DFT results

* Ag2Co2Si2O7 (space group Ama2, no. 40): PBE+U lattice parameter a 13.92 Å, cell parameter along the b axis 9.629 Å, cell length c 5.146 Å
* Mn2Cu3 (space group C2/m, no. 12), +1% biaxial strain in the (001) plane: PBEsol lattice parameter a 8.605 Å, cell parameter along the b axis 2.635 Å, cell length c 6.259 Å, calculated density 8.296 g/cm³, average nearest-neighbor distance 2.528 Å, minimum first-shell distance around Cu 2.518 Å